Task: estimate the DFT (r2SCAN) result for Mg(BF4)F (space group C2/c).
Answer: mean Bader basin volume (Mg) 4.5 Å³, mean Bader basin volume (B) 1.0 Å³ and mean Bader basin volume (F) 15.1 Å³

Q: What does DFT (r2SCAN) give for Ca2Fe2P2N (space group C2/m)?
A: The gap slope with pressure is -36.3 meV/GPa, the computed gap slope with log volume is 2.73 eV, the computed least direct gap slope with log volume is 2.69 eV, the log moment slope with log volume is 0.77 and the hydrostatic bulk modulus is 75.2 GPa.

Q: What does r²SCAN+rVV10 give for C3H6N4O5 (space group P21/c)?
A: The nearest neighbours (C–H) is 1.08 Å, the nearest neighbours (O–N) is 1.22 Å, the nearest neighbours (N–N) is 1.38 Å and the nearest neighbours (C–O) is 1.42 Å.

Task: estimate the r²SCAN shifted to the HSE06 gap result for Pr6Ti2O6S7 (space group P21/m).
Answer: refractive index at 589 nm (at 22° from a) 2.64, refractive index at 589 nm (along b) 2.67 and refractive index at 589 nm (at 29° from c) 2.81

Task: estimate the r²SCAN+rVV10 result for C22H30O6S2 (space group P-1).
Answer: electron mass (at 7° from b) 7.8 m_e, electron mass (at 5° from the normal to the bc plane) 23 m_e and electron mass (at 8° from the normal to the ab plane) 45 m_e

Q: What does DFT (r2SCAN) give for Ac2AgP2O (space group C2/m)?
A: The field gradient Vzz (Ag) is 22.0 ×10²¹ V/m², the field gradient's asymmetry (Ag) is 0.38, the field gradient Vzz (O) is 0.31 ×10²¹ V/m², the field gradient's asymmetry (O) is 0.01, the quadrupole coupling size (O) is 0.189 MHz and the highest NQR line (O) is 0.057 MHz.

Task: estimate the DFT (r2SCAN) result for SrVRuAs2 (space group I-4m2).
Answer: resistivity times mean free path along worst axis 95.1 ×10⁻¹⁶ Ω m²

Task: estimate the r²SCAN+rVV10 shifted to the HSE06 gap result for RbPbScBr6 (space group P-31c).
Answer: onset of direct absorption at 1 per μm 4.29 eV, computed onset above band gap 0.00 eV, onset of direct absorption at 10 per μm 4.29 eV, direct absorption at 589 nm 0.00 per μm and efficiency of an ideal solar cell 0.5 μm thick by direct absorption 0.0 %